Calculated properties

* amorphous InGaZnO4 quenched at 270 K/ps, O atom (bonded to 1 In and 2 Ga; 2.28 Å from the defect) at an O vacancy holding two H (charge +2; as one H on metal and a hydroxyl; the missing O was bonded to 1 In, 1 Ga and 2 Zn; nearest metals Ga at 1.8 Å, In at 2.1 Å, Zn at 2.4 Å, Zn at 2.5 Å and In at 3.5 Å): r2SCAN meta-GGA (remark: not checked against measurements; a learned potential made the glass; without the cell's charged background, about 0.2 eV higher per unit of positive charge; with the core hole its sign may differ) O 1s BE shift (initial state only) vs. mean O BE of the defect-free film -0.22 eV, initial-state oxygen 1s core-electron binding energy minus that of the same atom without the defect 0.14 eV